Simulation summary

Calculations on Y6Bi2Sb3Te (space group C2/m) with r2SCAN+rVV10 yield a formation energy of -1.37 eV/atom.
With r2SCAN+rVV10, we obtain for Nb2PdSe4S2 (space group No. 12) a band centre from the Fermi level (filled shells, S 3p) of -3.57 eV.